Simulation summary

When LaAuIn (P-62m, No. 189) is calculated with r2SCAN meta-GGA, the reflectance (450 nm) is 53 %, the reflectance (550 nm) is 59 %, the reflectance (633 nm) is 60 % and the reflectance (650 nm) is 59 %.